r²SCAN with HSE06 band edges predicts that Ni_{Zr} in monoclinic ZrO2 (space group P21/c) (with the pure elements as reservoirs) (remark: not checked against measurements) has a formation energy with the Fermi level at midgap of 8.79 eV and an equilibrium charge state for a mid-gap Fermi level of -2 e.
r²SCAN with HSE06 band edges gives Ni_{Ge} in zinc-blende Ge0.5Si0.5 (with the pure elements as reservoirs) (remark: not checked against measurements) a formation energy with the Fermi level at midgap of 1.45 eV and an equilibrium charge state for a mid-gap Fermi level of -1 e.
HSE06 predicts that interstitial Mg in 2H-MoTe2 (space group P63/mmc) (with the pure elements as reservoirs) (remark: a lower state may be missing; not checked against measurements) has a formation energy with the Fermi level at midgap of 0.65 eV, an equilibrium charge state for a mid-gap Fermi level of 2 e, an E_f(q = +2, EF = E_VBM) of -0.56 eV, an E_f(q = +1, EF = E_VBM) of 0.31 eV and an E_f(q = 0, EF = E_VBM) of 1.36 eV.
rev-vdW-DF2 with HSE06 band edges gives Co_{Al} in ordered In0.75Al0.25As (space group P-43m) (an ordered alloy, with the pure elements as reservoirs) (remark: not checked against measurements) a formation energy with the Fermi level at midgap of 2.35 eV and an equilibrium charge state for a mid-gap Fermi level of -1 e.
HSE06 predicts that interstitial H in 2H-WS2 (space group P63/mmc) (with the pure elements as reservoirs) (remark: not checked against measurements) has a formation energy with the Fermi level at midgap of 1.74 eV, an equilibrium charge state for a mid-gap Fermi level of 1 e, an E_f(q = +1, EF = E_VBM) of 0.95 eV, an E_f(q = 0, EF = E_VBM) of 1.95 eV and an E_f(q = -1, EF = E_VBM) of 3.14 eV.
r²SCAN with HSE06 band edges gives Gd_{C} in β-SiC (with the pure elements as reservoirs) (remark: not converged with the cell's size; the guest's 4f shell is frozen; not checked against measurements) a formation energy with the Fermi level at midgap of 9.16 eV and an equilibrium charge state for a mid-gap Fermi level of 2 e.
r²SCAN with HSE06 band edges gives H_{C} in cubic diamond (C) (with the pure elements as reservoirs) (remark: not checked against measurements) a formation energy with the Fermi level at midgap of 5.17 eV and an equilibrium charge state for a mid-gap Fermi level of -1 e.
r²SCAN with HSE06 band edges predicts that B_{Ta} in ferroelectric LiTaO3 (space group R3c) (with the pure elements as reservoirs) (remark: not checked against measurements) has a formation energy with the Fermi level at midgap of 5.67 eV and an equilibrium charge state for a mid-gap Fermi level of -2 e.